Computed values

Q: What does DFT (r2SCAN) give for an O atom (bonded to 2 In and 1 Ga; 2.97 Å from the defect) at an O vacancy (charge +2; the missing O was bonded to 1 In and 3 Zn; nearest metals Zn at 2.0 Å, Zn at 2.1 Å, In at 2.3 Å, Zn at 2.6 Å and In at 3.2 Å) in amorphous form of InGaZnO$_4$ (remark: such values missed their lab check; a learned potential made the glass; the sign means little, as η is near 1)?
A: The oxygen-17 quadrupolar coupling C_Q is -3.73 MHz and the EFG asymmetry parameter η is 0.99.